Simulation summary

We ran DD-PBE0 on amorphous indium tin oxide (In:Sn = 5:1 in atomic ratio) with interstitial hydrogen (averaged over samples) (remark: a learned potential made the glass; the activation energy is too high, to judge by measurements on In-Ga-Zn oxides) and found that its percolation barrier for migration, referenced to the deepest site, charge +1 is 1.41 eV.
When an In atom (with a share of the trapped electrons; neighbours O at 2.06, 2.14 and 2.17 Å; nearest metal In at 2.84 Å; 1.57 Å from the defect) at an O vacancy with one H 4.2 Å away (charge -1; as H on metal; the missing O was bonded to 2 In and 1 Zn; the metals nearest to the vacant site are In at 1.6 Å, In at 1.8 Å, Zn at 2.2 Å, Zn at 2.6 Å and In at 3.4 Å) in reduced-density amorphous InGaZnO4 (ρ = 5.24 g cm⁻³) is calculated with DFT-r2SCAN (remark: a learned potential made the glass; metals trap two of the electrons, and in HSE06 such forms are almost never as stable as charge +1), the change in s-orbital occupation in the atomic sphere relative to the same atom in the defect-free structure is 0.14.
We ran DFT-HSE06 on an H-treated OSi2≡Si dangling bond near the interface of the Hf0.5Zr0.5O2/SiO2 bilayer on Si(001) (bottom interface Si(001)/SiO2, no. 4, 0.5 Å on the Si side) (remark: one site in one model; a lower structure may be missing; this method missed its lab check) and found that its hydrogen binding energy at εF = ε_VBM(Si), taking interstitial H at a depth of 6.5 Å in Si as the reference (positive when binding is favourable) is 1.95 eV, its H binding energy referenced to an interstitial site 6.5 Å inside the Si (Fermi level at the center of the Si bandgap, positive if favorable) is 2.76 eV and its H binding energy referenced to an interstitial site 6.5 Å inside the Si (Fermi energy at the CBM of Si, positive if favorable) is 2.57 eV.
When Ni(CO)4/AlH(CH3)2 thermal ALD of NiAl (Ni(CO)4 dosed first) on Al-terminated NiAl(100) (doses: 10 Pa for 2 s then 100 Pa for 10 s, with 5 s purges) is calculated with a mean-field microkinetic model on rev-vdW-DF2 (worse than guessing on published processes) (remark: this model missed its lab check; growth from the precursor alone may be false; the model has no sink for the precursor's carbon, so any that stays limits growth; saturation is unsure, as dense layers rebuild the surface; unlimited, CVD-like growth from an endless supply of gas, off the film's composition, with solid C favoured; the co-reactant alone keeps depositing its own metal), the net growth per cycle (GPC) of Al at 200 °C is 54000 atoms/nm² and the net growth per cycle (GPC) of Ni at 200 °C is 0.29 atoms/nm².
When Mo substitution for Ti at the (113) TB of C54 TiSi2 (Γ = 1/0.72 atoms/nm², orthorhombic axes labelled so that a < b < c) is calculated with DFT-r2SCAN (remark: not checked against measurements), the ΔE_seg for the lowest-energy segregation site, bulk TiSi2 substitutional reference (negative = attractive) is -0.04 eV.
When the reaction O(surface) + 2 HCl(g) → 2 Cl(surface) + H2O(g) on rearranged form of bare monoclinic ZrO2(001), after replacing 5.6 O per nm² by 2 Cl each (1.07 nm² cell) is calculated with HSE06//r2SCAN+rVV10 (remark: not checked against measurements; a rebuilt layer, which a real surface needn't reach), the coverage-averaged reaction energy, 0 → this coverage is -1.15 eV and the incremental reaction energy, averaged from 2.8 per nm² up to this coverage is -0.69 eV.
We ran DFT-HSE06 on the S_O defect in rock-salt magnesium monoxide (charge +1, spin 1/2, about D2h symmetry, nucleus: Mg with 6 O at 2.10 to 2.11 Å, 3.63 Å from the atom with the most spin, mean of 4 alike) (remark: the isotropic part lacks core polarization) and found that its ²⁵Mg principal hyperfine coupling constant of smallest magnitude is 0.36 MHz, its ²⁵Mg HFC principal component Aii (middle in magnitude) is 0.55 MHz and its principal value of A(²⁵Mg) with the greatest magnitude is 0.61 MHz.
When an ordered monolayer of the phosphonic acid C8H19O3P (R-PO(OH)2 → RPO3* + H2, R = octyl) on (110) face of bare tantalum is calculated with r2SCAN+rVV10 on rev-vdW-DF2 geometries (remark: this kind of calculation missed its lab check), the coverage Γ of lowest E per molecule (tested at 3.72, 4.35 and 5.21) is 3.72 molecules/nm².
When the Si_Te defect in zinc telluride (F-43m) (charge state -2, free-carrier scattering neglected, defect concentration 1 × 10²⁰ cm⁻³, T = 300 K, RTA) is calculated with HSE06 (partly with r2SCAN force constants) + T-matrix and Boltzmann transport (remark: the same calculation in r2SCAN missed its lab check on dopants that give free carriers; the defect's scattering is probably a little low; the change in the bonds probably reaches beyond the atoms calculated), the phonon frequency at 50% thermal conductivity accumulation is 0.90 THz and the Λph at 50% cumulative κph is 440 nm.
We ran RPBE on rescaled r2SCAN geometries on an isolated [10-10] wire in vacuum, 0.97 nm in diameter, of tantalum disilicide (P6222) (wire stoichiometry Ta14Si28, 42 atoms in the 1D unit cell) (remark: partly reconstructed from the ideal cut) and found that its DOS at EF is 0.505 states/(eV atom).
When the reaction Al(EtCp)Cl* → Al(EtCp)* + Cl* on Al/Ru-terminated RuAl(110) is calculated with harmonic transition-state theory on optB88-vdW//rev-vdW-DF2 (remark: the same calculation in rev-vdW-DF2 missed its lab check on barriers; an adsorbate's ring lies on the surface, and has nearly left its metal), the log10(k1/s⁻¹), forward step, T = 200 °C is 7.3, the log10(k1/s⁻¹), forward step, T = 300 °C is 8.2 and the log10(k1/s⁻¹), forward step, T = 400 °C is 8.8.
When the reaction SiH3CH3* → SiH2CH3* + H* on Si-terminated MnP-type RhSi(011) (axes b < a < c) precovered with 8.8 CH3 per nm² (slab area 1.58 × 10⁻¹⁴ cm² per cell) is calculated with harmonic transition-state theory on optB88-vdW//rev-vdW-DF2 (remark: the same calculation in rev-vdW-DF2 missed its lab check on clean surfaces' barriers; the layer has a lower arrangement that the search missed; the barrier may be too high, as the path starts above the reactants' lowest state; counts from the reactant's rearranged layer; the top may be too high, as its layer is in a higher form than the reactant's; the search may have missed a lower arrangement of the layer), the decadic logarithm of the reactive sticking coefficient at 300 °C in the absence of blocking by the layer is -14.1.
We ran DFT-HSE06 on an O vacancy with added H and F near the interface of orthorhombic Hf0.5Zr0.5O2(100) on amorphous SiO2 (0.3 Å into the orthorhombic Hf0.5Zr0.5O2 from interface 1) (remark: one site in one model; this method missed its lab check) and found that its a_iso (91Zr, atom with the most spin, q = +1) is 57.6 MHz.
When the elementary step Al(CH3)3* → Al(CH3)2* + CH3* on Rh(211) in the presence of 7.5 preadsorbed CH3 per nm² (slab area 1.07 × 10⁻¹⁴ cm² per cell) is calculated with harmonic transition-state theory on RPBE//rev-vdW-DF2 (remark: the layer rearranges into a higher form than its reference, and a lower one may exist; may be too fast, as any rise to the separated fragments isn't counted), the decadic logarithm of the reactive sticking coefficient at 300 °C in the absence of blocking by the layer is -33.3.
We ran ωB97M-V/SMD//B3LYP-D4 with no outer waters on the aqueous conversion of [SbBr(OH)2(H2O)] (seesaw, singlet) to [SbBr(OH)2(H2O)2] (square pyramidal, singlet) (balancing H2O in the liquid state) (remark: not checked against measurements) and found that its standard ΔG at 25 °C is 10.9 kJ mol⁻¹.
When HN(CH3)2 adsorbed on Al-terminated Ni2Al3(10-11) is calculated with detailed balance with unit sticking on optB88-vdW//rev-vdW-DF2 (remark: the same calculation in rev-vdW-DF2 missed its lab check on binding energies), the log₁₀ of the desorption rate coefficient in s⁻¹ at 200 °C is 3.4, the log₁₀ of the desorption rate coefficient in s⁻¹ at 300 °C is 5.7 and the log₁₀ of the desorption rate coefficient in s⁻¹ at 400 °C is 7.3.
We ran DFT-PBEsol on cobalt metal (P63/mmc) (stretched along [0001], otherwise unconstrained) and found that its lateral strain normal to both the tensile axis and [2-1-10] at 1% elongation is -0.2 %, its lateral strain normal to both the tensile axis and [2-1-10] at 2.5% elongation is -0.5 %, its lateral strain normal to both the tensile axis and [2-1-10] at 5% elongation is -0.9 %, its lateral strain normal to both the tensile axis and [2-1-10] at 7.5% elongation is -1.3 % and its lateral strain normal to both the tensile axis and [2-1-10] at 10% elongation is -1.6 %.
We ran r2SCAN with HSE06 band edges on the Ti_i defect in cubic lanthanum sesquioxide (Ia-3) (remark: a lower state may be missing; an unsure finite-size correction; such peaks were too low in GaN) and found that its peak emission energy Eem for hole capture at charge +3 (if radiative) is 1.98 eV.
We ran LAK + defect scattering theory on an O_i-V_Al pair in aluminium (Fm-3m) and found that its dilute-limit defect resistivity per at.% is 4.44 μΩ cm per at.%.
We ran r2SCAN+rVV10 on a shorted capacitor of polar (Pca21) ZrO2 (001) between W(110) electrodes (8 cation planes thick, bcc W strained to fit the film, abrupt single-domain model, polarization counted from cubic fluorite, with 1/2 O added for each outermost cation at its top interface, polarized toward the top interface, planes counted from the interface that the polarization points away from) (remark: not checked against measurements) and found that its polar cation–anion offset (out of plane, cation plane no. 2) is 0.25 Å, its polar cation–anion offset (out of plane, cation plane no. 3) is 0.27 Å, its polar cation–anion offset (out of plane, cation plane no. 4) is 0.27 Å, its polar cation–anion offset (out of plane, cation plane no. 5) is 0.28 Å, its polar cation–anion offset (out of plane, cation plane no. 6) is 0.28 Å and its polar cation–anion offset (out of plane, cation plane no. 7) is 0.28 Å.
We ran PBEsol on HSE06 geometries on the Fe_Si defect in zinc-blende Si0.5Ge0.5 (F-43m) (an ordered alloy, charge -1, spin 5/2, about Td symmetry, nucleus: Fe with 4 Ge at 2.43 Å, part of the defect and with the most spin) (remark: transition-metal guests' couplings missed their lab check; the ground state is unsure; the orbital term is left out, and may be large) and found that its isotropic hyperfine constant a of iron-57 is -3.11 MHz and its anisotropic ⁵⁷Fe hyperfine coupling constant b (A∥ = a + 2b) is 0.00 MHz.
We ran RPBE ΔSCF on r2SCAN+rVV10 geometries on a C atom (in a molecule with no bond to the surface; bonded to 3 C) of intact adsorbed benzaldehyde on H/Ru(0001) (1 ML, fcc hollow) (at a coverage of 0.99/nm²) (remark: not checked against measurements; a charge-transfer final state, so the main line may lie higher) and found that its core-level C 1s binding-energy shift (relative to C bonded to 3 C in gaseous benzaldehyde, after adding the adsorbate-free surface's work function) is -1.60 eV.
We ran optB88-vdW//rev-vdW-DF2 on the reaction Ir(C2H4)2(Cp)* → Ir(cyclo[CCHCHCHCH])(C2H4)2* + H* on Ir(111) precovered with 3.7 NH per nm² (1.61 nm² cell) (remark: the same calculation in rev-vdW-DF2 missed its lab check on clean surfaces' barriers; the layer has a lower arrangement that the search missed; the layer rearranges into a lower form than its reference; the search may have missed a lower arrangement of the layer; any barrier to entering the layer is left out) and found that its transition-state energy referenced to the vapour-phase reactant is -0.63 eV.
We ran rev-vdW-DF2 on CH3OH(ads) → CH3(ads) + OH(ads) on mixed-terminated (Hf/N) HfN(100) (remark: this method missed its lab check) and found that its activation energy from the adsorbed reactant is 0.88 eV and its transition-state energy referenced to the vapour-phase reactant is -0.02 eV.
When a Ga_Al-Zn_Al pair in α-aluminum(III) oxide (charge state -1) is calculated with DFT-r2SCAN (remark: such values missed their lab check), the defect-induced change in the 1s binding energy of one oxygen atom 1.4 Å from the center of the defect (initial-state model, relative to the perfect crystal) is -0.64 eV, the defect-induced change in the 1s binding energy of one oxygen atom 1.5 Å from the center of the defect (initial-state model, relative to the perfect crystal) is -0.67 eV, the defect-induced change in the 1s binding energy of one oxygen atom 2.3 Å from the center of the defect (initial-state model, relative to the perfect crystal) is -0.38 eV, the defect-induced change in the 1s binding energy of one oxygen atom 2.4 Å from the center of the defect (initial-state model, relative to the perfect crystal) is -0.89 eV, the initial-state O 1s core-level binding-energy shift relative to the perfect crystal (single atom 2.6 Å from the defect center, lower value of the 2 inequivalent sites at that distance) is -0.67 eV and the initial-state O 1s core-level binding energy shift relative to the pristine crystal for an atom 2.6 Å from the defect center (higher value of 2 inequivalent site types at that distance) is -0.16 eV.
We ran vdW-DF2 on SiH2Cl2 adsorbed on the bare (100) facet of Ni (coverage 1.04 per nm², reacted: split into SiH (on Ni), H (on Ni) and 2 × Cl (on Ni), 1 Si-H and 2 Si-Cl bonds opened) (remark: the same calculation in r2SCAN+rVV10 missed its lab check; other products may be lower) and found that its ΔE_ads, reactive, from the gas phase (exothermic < 0) is -2.35 eV.
We ran DFT-r2SCAN on a free-standing (110) slab, 0.62 nm thick, of cobalt monosilicide (P213) (Si-terminated 12-layer film, both faces cut 0.58 Å above the next Co/Si layer, one-sided ordered Cl adsorption of 3.7 atoms/nm² on top, at 300 K, conduction along [1-10]) (remark: not checked against measurements; magnetic here, unlike the bulk, perhaps spuriously; functionals differ widely on its moments; very sensitive to the Fermi level) and found that its Sharvin conductance per unit width with EF shifted by -0.2 eV is 1.73 G₀/nm, its Sharvin conductance per unit width with EF shifted by -0.1 eV is 1.09 G₀/nm, its Sharvin conductance per unit width with EF shifted by +0.1 eV is 1.09 G₀/nm and its Sharvin conductance per unit width with EF shifted by +0.2 eV is 1.85 G₀/nm.
When an Al vacancy near the SiO2/Al0.25Ga0.75N interface, polar faces of Al0.25Ga0.75N (1.4 Å inside Al0.25Ga0.75N from its N-polar (000-1) interface with SiO2 (interface 2), bonded to 4 N) is calculated with DFT-HSE06 (remark: one site in one model; a metastable level; the defect moves or rebonds away from this site; includes a wider rearrangement of the stack; this method missed its lab check), the Et − Ev (+1/-1), Al0.25Ga0.75N is 1.88 eV.
When the etch step (*N)3Si(NH2) + HCl(g) → (*N)2SiCl(NH2) + *NH (HCl breaking the Si-N back bond) on amorphous Si3N4 with 4.3 NH2 and 4.3 NH per nm² (Si site, starting Si-N bonds (Å): 1.73, 1.73, 1.79, 1.79, cell 1.16 nm²) is calculated with r2SCAN+rVV10 (remark: this method missed its lab check on barriers; a higher saddle may lie on the way; its edge-sharing tetrahedra may be unusually reactive; one patch of a glass that a learned potential made; one site of one small amorphous model; the saddle covers only a later part of the step; the saddle covers only part of the step; the surface is metastable, as it has a lower form), the activation barrier in the reverse direction is 0.05 eV.
We ran rev-vdW-DF2 on an ordered monolayer of the thiol C7H8S (R-SH → RS* + H*, R = benzyl, H* on a surface anion) on clean wurtzite ZnO(10-10) slab (areal density 2.39 nm⁻², 2-molecule supercell) (remark: this kind of calculation missed its lab check; such tilts were far too large) and found that its mean polar angle of the tail axes w.r.t. the surface normal is 78.5 deg.
When the water-solvated [ReO3(C3H3O4)(H2O)2] complex (distorted octahedral, singlet, ligand bound by 1 carboxyl O, protonated at carboxyl O; ligand, in any protonation state: malonate) is calculated with B3LYP-D4/C-PCM with no outer waters, the maximum harmonic vibrational wavenumber is 3776 cm-1.
When vacancy-assisted antimony migration in tungsten monocarbide (P-6m2) (on the C sublattice, in a pair with one C vacancy) is calculated with PBEsol on r2SCAN geometries (remark: not checked against measurements; activation energies built on it missed their lab check), the barrier to migration parallel to the (001) plane is 3.98 eV, the upper bound on the 3D migration barrier is 5.77 eV and the highest transition-state energy among the impurity hops, referenced to the ground-state impurity–vacancy complex is 3.98 eV.